1. K2Na2GeO4 (C2/m), on the lattice of K2Na2SnO4: r²SCAN+D3(BJ) (remark: doubtful) average high-frequency dielectric constant 3.458, static refractive index n(0) averaged over directions 1.859
2. ordered MgBr0.5I1.5 (Pm), -1.5% strain applied along the [010] axis: DFT (LDA) cell volume per atom 30.3 Å3/atom
3. HfTaNbC2 (Imm2): r²SCAN+SOC DOS within ~0.2 eV of EF 0.282 states/eV per atom
4. BaCu4P2 (Cmmm): DFT-r2SCAN a-axis length 3.963 Å, b-axis length 15.24 Å, c lattice constant 4.009 Å, mass density 6.221 g/cm^3, ⟨dNN⟩ 2.436 Å
5. GaPV2O8 (C2/m), in the AlGaV2O8 lattice: DFT-r2SCAN (remark: without LO-TO splitting) top zone-centre optical mode 936 1/cm
6. ZnGa2SiAs2P2 (Fmm2): HISS ω_max(Γ) of the simulation cell 479.8 1/cm, excess enthalpy over a mechanical mixture of I-42m ZnGa2SiAs4 and I-42m ZnGa2SiP4 8.712 meV atom⁻¹
7. ordered SrSe0.75S0.25 (Pm-3m): PET-OMat-S (machine-learned potential) bulk modulus 42 GPa
8. ZrNi6Si4 (P-6m2): HSE12s cell volume per atom 11.8 Å3/atom